DFT results

With r²SCAN, we obtain for yttrium(III) selenide in Fddd a minimum optical phonon frequency ω_min at the Γ point (imaginary modes negative) of 44.43 1/cm.